Calculated properties

Calculations on Cu-site Li (next to 4 Ag and 8 Al) in Al12Cu3Ag (space group Fmmm) (1 in 6) with r²SCAN yield a density of states N(E) averaged over approximately E_F ± 0.4 eV of 0.278 states/eV per atom. Calculations on the Al6Au3Sr2 (10-10) surface (space group P-62m) (6.9 Å film) with HSE (remark: doubtful: it includes the strain energy of another functional's geometry) yield a surface energy σ of 1.0 J/m^2. Calculations on the Al2MoTi3 (10-10) surface (space group P-3m1) (3.9 Å film) with r²SCAN yield a work function Φ of 4.0 eV. With HSE, we obtain for Ni8Ti15Sc (space group R-3m) a density of states N(E) averaged over approximately E_F ± 0.4 eV of 0.557 states/eV per atom. With HSE, we obtain for CoCu2Ba2O2S2 (space group I4/mmm) (remark: doubtful) a calculated VBM–CBM gap of 0.6 eV. With HSE, we obtain for the (010) surface of CuAlSSe (space group Cc) (15.3 Å film) an IP of 6.2 eV. Calculations on Ti2Ag3LiCs4Te8 (space group C2) with HSE (remark: doubtful: it includes the strain energy of another functional's geometry) yield an energy of mixing ΔE_mix (reference states: Cs2Li2TiTe4 and Cs2Ag2TiTe4, both in space group C222) of -0.197 meV per atom. Calculations on a neutral Rb vacancy in RbC3O3 (space group C2/m) (28-atom cell) with r²SCAN yield a calculated largest gap near E_F of 0.698 eV and a calculated energy gap between occupied and unoccupied states of 0.187 eV.